Computed values

r2SCAN gives the (01-15) surface of Fe$_4$MnSi$_2$V [R-3m] a vacuum work function of 4.15 eV.
r2SCAN predicts that the (130) surface of CuOZr$_3$ [Cmcm] has a vacuum work function of 3.65 eV.
r2SCAN predicts that the (103) surface of BiIn$_2$Te$_3$ [Immm] has a vacuum work function of 4.34 eV.
r2SCAN gives the (211) surface of Ta4GaSi [P4/mcc] a vacuum work function of 4.45 eV.
r2SCAN gives the (112) surface of AsCuGeHf [P4/nmm] a vacuum work function of 4.43 eV.
r2SCAN gives the (010) surface of Dy$_2$Ge$_4$Ta$_3$ [Pnma] a vacuum work function of 4.41 eV.
r2SCAN+rVV10 gives the (10-10) surface of Ag$_5$Ga [P-62m] a vacuum work function of 4.47 eV.
r2SCAN predicts that the DyPdCd$_{2}$(112) surface [Cmcm] has a vacuum work function of 3.93 eV.
r2SCAN gives the (101) surface of gamma-TiAl [P4/mmm] a vacuum work function of 4.35 eV.
r2SCAN gives the (201) surface of Si$_2$TaTi$_2$ [P4/mbm] a vacuum work function of 4.46 eV.
r2SCAN gives the (103) surface of V3Mn2Ru [P4/mmm] a vacuum work function of 4.55 eV.
r2SCAN gives the (21-31) surface of Ru$_3$Si$_2$Y [P6/mmm] a vacuum work function of 4.44 eV.
r2SCAN predicts that the (211) surface of AlBa$_2$Ge$_2$ [Immm] has a vacuum work function of 3.11 eV.
r2SCAN gives the (001) surface of HSb$_2$Zr$_2$ [P-4m2] a vacuum work function of 4.53 eV.
r2SCAN gives the (201) surface of CoMn$_3$Si [P2$_1$3] a vacuum work function of 4.38 eV.
r2SCAN predicts that the (031) surface of IrThY$_2$ [Pnma] has a vacuum work function of 3.35 eV.